DFT results

* Au4In2Pd (space group No. 65), neutral Au vacancy (V_Au) (site 1 of 2), 28-atom simulation cell, with respect to the elemental phases: PBEsol E_form 0.8 eV